rhombohedral ScAl3O6 (R3, #146), -1.5% biaxial strain in the (0001) plane, other dimensions held / DFT (LDA) (remark: doubtful) / direction-averaged hole mass m_h (harmonic mean) 2.574 mₑ
orthorhombic lithium metaplumbate (Cmc2_1, #36) / DFT-PBEsol / direction-averaged hole mass m_h (harmonic mean) 1.609 mₑ
monoclinic Ga3AlPAs3 (Cm, #8), +1.6% biaxial strain in the (010) plane / GLLB-SC / direction-averaged hole mass m_h (harmonic mean) 0.182 mₑ
colquiriite lithium calcium aluminum fluoride, +0.75% biaxial strain in the (0001) plane / DFT (LDA) (remark: doubtful) / direction-averaged hole mass m_h (harmonic mean) 7.180 mₑ
InGaSe2 (P3m1) / r2SCAN+D3(BJ) / direction-averaged hole mass m_h (harmonic mean) 0.301 mₑ
Sb4Se3Te3, free-standing 2D crystal, +3% biaxial strain in its plane / DFT-PBEsol / direction-averaged hole mass m_h (harmonic mean) 0.452 mₑ / strain energy E_s 12.82 meV atom⁻¹ / mean in-plane 2D stress (positive = tensile) 2.259 N/m
Ba3HfSn2O9 (P4/mmm) / SCAN (remark: doubtful) / direction-averaged hole mass m_h (harmonic mean) 1.513 mₑ
SrPbSnTiO6 (I-4) / DFT-PBE / direction-averaged hole mass m_h (harmonic mean) 1.309 mₑ
tetragonal B2PN (P-4m2, #115), -2.4% biaxial strain in the (001) plane / DFT-PBEsol (remark: doubtful: the gap is so narrow that the bands may be inverted) / direction-averaged hole mass m_h (harmonic mean) 0.212 mₑ
tetragonal K2Na3Br5 (I4/mmm, #139) / DFT-PBEsol (remark: doubtful) / direction-averaged hole mass m_h (harmonic mean) 1.549 mₑ
trigonal GeSi2 (P-3m1, #164), +2.4% uniaxial strain along [1-100], other dimensions held / GFN1-xTB (tight binding) / direction-averaged hole mass m_h (harmonic mean) 0.228 mₑ / strain energy E_s 5.502 meV atom⁻¹ / uniaxial stress σ (positive in tension) 3.161 GPa
monoclinic InGaAl2O6 (Cm, #8), -3% uniaxial strain along [100] / PBE+D3 (remark: doubtful) / direction-averaged hole mass m_h (harmonic mean) 0.914 mₑ